formula	symmetry	theory	remark	result
Hf2TiNi4As4	Pm	r²SCAN	metallic, and in good metals electrons carry most of the heat	bulk/shear modulus ratio 2.14; compressional wave velocity 5.15 km s⁻¹; transverse wave speed cT 2.76 km s⁻¹; mean sound speed 3.08 km s⁻¹; Debye temperature 369 K; κ_min 0.96 W/(m K)
PbIn2NpBr8	P2/m	r2SCAN+U	-	abs(m_spin) on Np (SOC) 2.87 μ_B; total spin moment (SOC included) 2.89 μB per formula unit